Crystal, Space group, Functional, Result
CoFeP2O7, P1, r2SCAN+U, bulk modulus 124 GPa
YRuGa2, Pnma, r2SCAN meta-GGA, permittivity at 633 nm (ε1) 7.7; permittivity at 633 nm (ε2) 21
PuSb, P4/mmm, r2SCAN+rVV10, "sizes of spin moments (with spin-orbit coupling, Pu) 5.05 μB"
Ru5Zn2B4, Pbam, r2SCAN meta-GGA, plasma frequency 3.01 eV; rms Fermi velocity 3.14 ×10⁵ m/s; resistivity times mean free path 19.7 ×10⁻¹⁶ Ω m²; lowest plasma frequency 2.60 eV; highest plasma frequency 3.53 eV; resistivity times mean free path along best axis 14.2 ×10⁻¹⁶ Ω m²